## InP (indium phosphide), N_P–Cd_In, trigonal C_3v center, charge q = -1
r2SCAN results
mean bond length d_N–In from the defect N to its 3 nearest In atoms (64-atom host supercell, 1×1×1 k-mesh): 2.208 Å
total spin magnetic moment: 0 μ_B